DFT results

Compound & Case & Theory & Ionization potential [eV] \\
\hline
beta-zirconium nitride chloride & freestanding sheet, 3-layer stack & HSEsol & 7.28 \\